Q: What does r2SCAN with semicore states give for an O atom (bonded to 1 In and 3 Zn at 1.92 to 2.19 Å) in a-In-Zn-O (cation ratio In:Zn = 1:3) (undefected host, quenched structure no. 6) (remark: such values missed their lab check; a learned potential made the glass)?
A: The nuclear quadrupole coupling constant C_Q of ¹⁷O is 2.05 MHz.

Task: estimate the r2SCAN+rVV10 result for the band of the bend of NH bonded to two Hf and Mo (the higher in wavenumber of 2 such; one mode per cell) at the reacting site after the step N-H* + MoO2Cl2 → N-MoO2Cl* + HCl on amine-functionalized monoclinic HfO2(001) (3.8 bridging NH2 per nm², 3.8 bridging OH per nm²) (simulation cell of 1.1 nm²) (remark: not checked against measurements; the product may have lower forms).
Answer: IR intensity per cell from the dynamic dipole normal to the surface 11 km/mol